(100) ordered PbSe0.8Te0.2 surface (space group C2/m), 18.9 Å slab by DFT (PBE) → ionization energy 4.38 eV
(100) ordered Al0.5Ga0.5N surface (space group P-4m2), 4.7 Å slab by DFT (PBE) → ionization energy 5.26 eV
(11-20) Ga2NP surface (space group R3m), 3.6 Å slab by PBE+D3(BJ) → ionization energy 5.69 eV
Ga2SeS (space group R3m), sheet, 1 layer by DFT (PBE) (remark: doubtful) → ionization energy 5.68 eV